We ran PBE+D3(BJ) on WZrS2Te2 (space group Pm) and found that its average distance from the Zr site to its 3 nearest neighbors is 2.496 Å. We ran DFT (r2SCAN) on ZrSi5C2Ge4 (space group Cm) and found that its average distance from the Zr site to its 3 nearest neighbors is 2.221 Å. When Nb4Zr2C3 (space group C2/m) is calculated with DFT (r2SCAN), the average distance from the Zr site to its 3 nearest neighbors is 2.303 Å.